{"compound": "InGaZnO4 quenched into the amorphous state at 270 K ps⁻¹", "system": "In atom (bonded to 5 O at 2.02 to 2.32 Å), quenched sample no. 6, free of defects", "method": "r2SCAN", "remark": "such values missed their lab check, which had only other elements; a learned potential made the glass", "quadrupole coupling C_Q of ¹¹⁵In [MHz]": 216, "field-gradient asymmetry η": 0.51}